Computed values

| Formula | Case | Theory | Remark | Quadrupole coupling C_Q of ¹⁷O [MHz] |
|---|---|---|---|---|
| a-InGaZnO4 (low density, 5.53 g/cc) | O atom (bonded to 1 In, 1 Ga and 1 Zn; 3.82 Å from the defect) at an O vacancy holding two H (charge 0; as two H on metals; the missing O was bonded to 4 In; nearest metals In at 2.1 Å, In at 2.3 Å, In at 2.3 Å, In at 2.5 Å and Zn at 3.5 Å) | HSE06 on r2SCAN geometries | such values missed their lab check; a learned potential made the glass; the structure isn't a minimum in HSE06 | 5.72 |